DFT results

strontium fluorapatite (Sr5(PO4)3F) by DFT (r2SCAN) → ⟨V_Bader⟩(Sr) 16.7 Å3, ⟨V_Bader⟩(P) 2.8 Å3, ⟨V_Bader⟩(O) 15.7 Å3, ⟨V_Bader⟩(F) 18.3 Å3
AlNbTa2B8 [P6/mmm, No. 191] by DFT (r2SCAN) → shear modulus 166 GPa, Young modulus 411 GPa, transverse contraction ratio 0.24, D_calc 8.71 g cm⁻³, B 260 GPa, universal anisotropy index (5G_V/G_R + K_V/K_R − 6) 0.85
CsNbCl6 [C2/c] by r²SCAN+rVV10 → bulk modulus B 15 GPa
In8AgCa2 [P4/mmm, No. 123] by DFT (r2SCAN) → ⟨V_Bader⟩(Ca) 14.5 Å3, ⟨V_Bader⟩(Ag) 22.0 Å3, ⟨V_Bader⟩(In) 28.4 Å3